DFT results

We ran SCAN on Cl substituting for O in cubic antiperovskite Ca3GeO (space group Pm-3m) (1 in 8) and found that its computed energy gap between occupied and unoccupied states is 0.000 eV.
We ran DFT-LDA on a selenium atom occupying an antimony lattice site (Se_Sb) (site 1 of 5) in AsGa5InSb5 (space group P3m1, #156) (site fraction 1/20) and found that its computed energy gap between occupied and unoccupied states is 0.000 eV.
We ran HSE06 hybrid DFT on a phosphorus atom occupying a selenium lattice site (P_Se) (next to 1 As and 1 Se) in As2Se5 (space group Fdd2, #43) (site fraction 1/20) and found that its computed energy gap between occupied and unoccupied states is 1.503 eV.
When a neutral phosphorus monovacancy (V_P) (site 1 of 4) in AsGa2InP2 (space group P3m1, #156) (36 atoms per supercell) is calculated with DFT-LDA, the computed energy gap between occupied and unoccupied states is 0.000 eV.
We ran HLE16 on elpasolite ErF6NaRb2 and found that its computed energy gap between occupied and unoccupied states is 0.333 eV.
We ran HSE06 hybrid DFT on a neutral mercury antisite on the sulfur site (Hg_S) (next to 1 Cd and 3 Hg) in CdHg2S3 (space group Cm, #8) (30 atoms per supercell) (remark: doubtful) and found that its computed energy gap between occupied and unoccupied states is 0.117 eV.
We ran HSE06 hybrid DFT on an indium atom occupying a mercury lattice site (In_Hg) (site 1 of 2) in ordered Cd0.25Hg0.75Te (space group Amm2, #38) (site fraction 1/12) and found that its computed energy gap between occupied and unoccupied states is 0.000 eV.
We ran vdW-DF2 on an aluminum atom occupying a gallium lattice site (Al_Ga) (site 3 of 4) in ordered GaAs0.5Sb0.5 (space group Pmn21, #31) (site fraction 1/16) and found that its computed energy gap between occupied and unoccupied states is 0.000 eV.